Simulation summary

We ran DFT (PBEsol) on MgZr2H6 [R-3m, no. 166] and found that its ΔHf is -0.6 eV atom⁻¹.
We ran DFT (r2SCAN) on NaPbZrVO6 [R3m, no. 160] and found that its ΔHf is -2.5 eV atom⁻¹.
We ran DFT (r2SCAN) on Sc10TaNb9O40 [C2, no. 5] and found that its ΔHf is -3.3 eV atom⁻¹.
We ran optB86b-vdW on 1T-TaSe2 and found that its ΔHf is -0.8 eV atom⁻¹.
We ran r2SCANh on K7NaNb8O16F16 [Pm] and found that its ΔHf is -3.1 eV atom⁻¹.
When Nd2InN3 [Pnma, no. 62] is calculated with DFT (r2SCAN), the ΔHf is -1.0 eV atom⁻¹.
We ran DFT (r2SCAN) on CaLa2Ta2N6 [I4/mmm] and found that its ΔHf is -1.5 eV atom⁻¹.
We ran DFT (PBEsol) on Nb5P3 [I4/mcm, no. 140] and found that its ΔHf is -0.9 eV atom⁻¹.
When Tb2Sc2Ge2H3 [I4/mmm] is calculated with DFT (r2SCAN), the ΔHf is -0.8 eV atom⁻¹.
We ran DFT (r2SCAN) on BiVO4 [I-42m, no. 121] and found that its ΔHf is -2.0 eV atom⁻¹.
We ran DFT (r2SCAN) on CaCoO3 [Pnma, no. 62] and found that its ΔHf is -2.0 eV atom⁻¹.
When Ag2BeSiO4 [C2221, no. 20] is calculated with DFT (r2SCAN), the ΔHf is -1.9 eV atom⁻¹.
When Na2LuO2 [P-3m1, no. 164] is calculated with r2SCAN+rVV10, the ΔHf is -2.4 eV atom⁻¹.
We ran DFT (r2SCAN) on Sr4Mg8In3Ga3Al2N16 [Cm, no. 8] and found that its ΔHf is -0.8 eV atom⁻¹.
We ran r2SCAN+U on Ni2Ga2Ge2O9 [P-3c1, no. 165] and found that its ΔHf is -1.8 eV atom⁻¹.
We ran r2SCAN+rVV10 on CsGe2Cl5 [Pmn21, no. 31] and found that its ΔHf is -1.3 eV atom⁻¹.
We ran DFT (r2SCAN) on Ca4Tm9O8H4F15 [P63mc, no. 186] and found that its ΔHf is -3.8 eV atom⁻¹.
When NaTlBi2 [P-3m1, no. 164] is calculated with r2SCAN+rVV10, the ΔHf is -0.1 eV atom⁻¹.
We ran r2SCAN+U on V2P2O7 [P21/c] and found that its ΔHf is -2.5 eV atom⁻¹.
We ran r2SCAN+rVV10 on InTaCl3 [R-3, no. 148] and found that its ΔHf is -1.3 eV atom⁻¹.
When TaC [P63/mmc, no. 194] is calculated with DFT (PBEsol), the ΔHf is -0.7 eV atom⁻¹. As measured, TaC (Fm-3m) has a formation enthalpy of -144 kJ/mol.
We ran DFT (r2SCAN) on RuBe3 [P21/c] and found that its ΔHf is -0.4 eV atom⁻¹.
We ran HSEsol on Li2Ti3Pt2AuIn3 [I-4m2, no. 119] and found that its ΔHf is -0.7 eV atom⁻¹.
When HfZr2GeO8 [I-42m, no. 121] is calculated with DFT (r2SCAN), the ΔHf is -3.3 eV atom⁻¹.